Q: What does r2SCAN+rVV10 give for a 6-atom Cu cluster on α-cristobalite SiO2(101) with 4.9 Si-CH3 per nm² (lowest heaped or upright form)?
A: The shortest Cu-Cu distance in the cluster is 2.27 Å, the d<sub>min</sub> to surface H is 1.86 Å, the Σq_Bader over the cluster atoms is 0.02 e, the total Hirshfeld spin moment of the cluster is 0.0 μB and the cluster–substrate binding energy excluding the relaxation of the detached cluster (positive = bound) is 1.41 eV.